1. monoclinic Ba<sub>8</sub>IrPt<sub>2</sub>In intermetallic in No. 10: DFT-r2SCAN plasma frequency 1.60 eV, rms Fermi velocity 2.79 ×10⁵ m/s, resistivity times mean free path 55.8 ×10⁻¹⁶ Ω m², lowest plasma frequency 1.37 eV, highest plasma frequency 1.82 eV, resistivity times mean free path along best axis 42.5 ×10⁻¹⁶ Ω m²
2. triclinic cerium iridium bromide (Ce<sub>6</sub>IrBr<sub>10</sub>) in No. 2: r2SCAN+U volume 36 Å³/atom
3. tetragonal Nb<sub>5</sub>AlSn<sub>2</sub> intermetallic in No. 140: DFT-r2SCAN bulk modulus 166 GPa
4. Tl2CuCdBr6 in I4/m: r2SCAN+rVV10 electron effective mass 3.30 m_e